Calculated properties

r2SCAN + spin-orbit coupling predicts that C11H14N2O4S [P21] has a valence-band spin splitting of 0.00 meV and a conduction band spin-splitting energy of 0.00 meV.